formula & system & theory & remark & result \\
\hline
the reaction acac* + H2O2* → Hacac* + OOH* on Ir(111) & Hacac: acetylacetone (enol), acac: acetylacetonate & harmonic transition-state theory on optB88-vdW//rev-vdW-DF2 & the same calculation in rev-vdW-DF2 missed its lab check on barriers; a lower minimum than the products' lies just after the saddle & log10 k_b (s⁻¹ per site, unit coverages) at 300 °C 13.1 \\
the reaction SiH3SiHSiH3* → SiH3SiH* + SiH3* on Si/Ti-terminated C54-TiSi2(131) (axes a < b < c) & - & harmonic transition-state theory on r²SCAN+rVV10//rev-vdW-DF2 & the same calculation in rev-vdW-DF2 missed its lab check on barriers; an adsorbate has partly split; the saddle has no imaginary mode on a rigid slab; the barrier may be too low, as DFT didn't follow the whole path & log10 k_b (s⁻¹ per site, unit coverages) at 300 °C 4.4 \\
the reaction Al(CH3)2* + MoCl5* → Al(CH3)2Cl* + MoCl4* on Mo(111) & - & harmonic transition-state theory on RPBE//rev-vdW-DF2 & no saddle was found on the path; further bonds break past the saddle & log10 k_b (s⁻¹ per site, unit coverages) at 300 °C 4.8 \\
*SiBr3Cl → *SiBr3 + *Cl on TaSi2(10-12) (Si-terminated) & - & harmonic transition-state theory on RPBE//rev-vdW-DF2 & only an estimate, as no saddle converged & log10 k_b (s⁻¹ per site, unit coverages) at 300 °C -2.2; common logarithm of the reaction probability per molecule striking the surface from the gas at 300 °C -15.9 \\
splitting of adsorbed CH2NH2 into adsorbed CH2NH and one hydrogen adatom on the silicon-terminated (10-11) plane of hexagonal MoSi2 & - & harmonic transition-state theory on rev-vdW-DF2 & this method missed its lab check on barriers & log10 k_b (s⁻¹ per site, unit coverages) at 300 °C 2.0 \\
RuH(PF2)2(PF3)* dissociation to Ru(PF2)2(PF3)* + H* at the (0001) surface of ruthenium & - & harmonic transition-state theory on optB88-vdW//rev-vdW-DF2 & the same calculation in rev-vdW-DF2 missed its lab check on barriers; a ligand is bound by another atom than usual & log10 k_b (s⁻¹ per site, unit coverages) at 300 °C 10.3 \\
surface reaction NH3* + O* → NH2* + OH* on the Si-terminated CoSi2(111) surface & - & harmonic transition-state theory on rev-vdW-DF2 & this method missed its lab check on barriers & log10 k_b (s⁻¹ per site, unit coverages) at 300 °C 7.9 \\
reaction Co(tmeda)Cl* + Al(CH3)3Cl* → Co(tmeda)(CH3)Cl* + Al(CH3)2Cl* on Al/Co-terminated CoAl(110) & tmeda: tetramethylethylenediamine & harmonic transition-state theory on r²SCAN+rVV10//rev-vdW-DF2 & the same calculation in rev-vdW-DF2 missed its lab check on barriers; the energy of spin polarization is rev-vdW-DF2's; may be too high, as its change with spin is borrowed; only an estimate, as no saddle converged; the slab's lower magnetic state isn't used & log10 k_b (s⁻¹ per site, unit coverages) at 300 °C 3.7 \\
N2* cracking to 2 atomic N* on a NiAl(110) slab with an Al/Ni mixed termination & - & harmonic transition-state theory on RPBE//rev-vdW-DF2 & - & log10 k_b (s⁻¹ per site, unit coverages) at 300 °C -7.8; common logarithm of the reaction probability per molecule striking the surface from the gas at 300 °C -26.7 \\
Si3H8* + Cl* → SiH3SiH2SiH2* + HCl* on the Si-terminated IrSi(011) surface (b < a < c) & - & harmonic transition-state theory on r²SCAN+rVV10//rev-vdW-DF2 & the same calculation in rev-vdW-DF2 missed its lab check on barriers; an adsorbate has partly split; only an estimate, as no saddle converged; further bonds break past the saddle & log10 k_b (s⁻¹ per site, unit coverages) at 300 °C 4.3 \\
reaction Hhfac* → hfac* + H* on Rh(111) & Hhfac: hexafluoroacetylacetone (enol), hfac: hexafluoroacetylacetonate & harmonic transition-state theory on RPBE//rev-vdW-DF2 & - & log10 k_b (s⁻¹ per site, unit coverages) at 300 °C 5.3; common logarithm of the reaction probability per molecule striking the surface from the gas at 300 °C -14.2 \\
Ta(NH)I3* → TaI3* + NH* on the N-terminated ε-TaN(10-11) surface & - & harmonic transition-state theory on RPBE//rev-vdW-DF2 & only an estimate, as no saddle converged; a reactant or product has no intact minimum & log10 k_b (s⁻¹ per site, unit coverages) at 300 °C 6.2 \\